DFT results

With DFT (LDA), we obtain for cubic AsGeV₆ in Pm3̄ (remark: doubtful: it includes the strain energy of another functional's geometry) a ΔE_mix vs. Pm3̄n V₃Ge and Pm3̄n V₃As of -3.162 meV per atom.